r2SCAN gives NaBaBP2 [Fmmm] a density of 2.96 g cm⁻³, a ΔE vs. competing phases of 137 meV/atom and a crystal binding energy relative to isolated atoms of 3.86 eV atom⁻¹.